{"compound": "Al2NP", "space_group": "P3m1", "method": "MACE-MPA-0+D3(BJ) (machine-learned potential)", "formation energy per atom [eV/atom]": -0.83}
{"compound": "HZn2PO5", "space_group": "P-1", "method": "DFT-LDA", "formation energy per atom [eV/atom]": -2.04}
{"compound": "In2PAs", "space_group": "P3m1", "method": "DFT (PBEsol)", "formation energy per atom [eV/atom]": -0.19}
{"compound": "In2GaAlO6", "space_group": "R3", "method": "TPSS", "remark": "doubtful: it includes the strain energy of another functional's geometry", "formation energy per atom [eV/atom]": -2.03}